Formula	Symmetry	Theory	Bulk modulus B$_0$ [GPa]
Ti$_2$Sc$_2$SiGe	Imma, no. 74	HSE06	110
SrLiAs	P6$_3$/mmc, no. 194	SOGGA11	42
In7P3AsSb3	R3m	PET-MAD-S 1.6+D3(BJ) (machine-learned potential)	54
BiCd$_6$Ca$_3$Sb$_2$	C2/m, no. 12	r²SCAN	45
SnCaO$_2$S	P4mm, no. 99	SevenNet-l3i5 (machine-learned potential)	77
CuRu	I4$_1$/amd, no. 141	PET-OMat-S (machine-learned potential)	204
ScKTe$_2$	R$\bar{3}$m, no. 166	SevenNet-0+D3(BJ) (machine-learned potential)	34
ScZnAlO4	R3m	PBEsol	187
ZnCsSb	P$\bar{6}$m2, no. 187	PET-OMat-S+D3(BJ) (machine-learned potential)	25
In$_2$CdAg$_3$Pd$_3$Pt$_3$	Cmm2, no. 35	PBEsol	162
Ir4Cu5Pd	P2/m	PBEsol	243
Al$_2$AgSc$_3$	P4/mmm, no. 123	PBEsol	84
SrCaCu2Si2	P4mm	HSE06	54
PdRhLa$_2$	P4/mmm, no. 123	PET-OMat-S (machine-learned potential)	74
Fe$_2$SrC$_2$	I4/mmm, no. 139	HSE06	137
ZnCd$_2$SeTe$_2$	Imm2, no. 44	Stillinger-Weber (force field)	51
STe2	Fmmm	rVV10	47
Al$_3$PAs$_2$	Imm2, no. 44	PET-MAD-S 1.6 (machine-learned potential)	71
Al$_2$CuCo$_3$	P4mm, no. 99	MACE-MPA-0 (machine-learned potential)	155
V6IrAl	Pm-3	PET-OMat-S (machine-learned potential)	185
Ti3TeO5	P31m	SevenNet-0+D3(BJ) (machine-learned potential)	41
CoPtAl2	P21	PET-OMat-S (machine-learned potential)	165
NbHfGe$_2$	R$\bar{3}$m, no. 166	PBEsol	140
Ni$_6$NbTa	Cmmm, no. 65	PBEsol	240
TaNbAl4	F-43m	PET-MAD-S 1.6 (machine-learned potential)	152
Y2InAl	Amm2	PBEsol	64
Be$_2$Na$_2$PAs	P$\bar{6}$m2, no. 187	N12	53
YMoN3	Pmc21	PET-OMat-S+D3(BJ) (machine-learned potential)	144
Ge$_5$S$_2$Se$_2$Te	R3m, no. 160	PET-MAD-S 1.6 (machine-learned potential)	32
ZnRuTiHf	I4/mmm, no. 139	HSE06	161
CdPt$_5$	Cmmm, no. 65	PBEsol	243
AuCaBa$_3$	Pm$\bar{3}$m, no. 221	PBEsol	18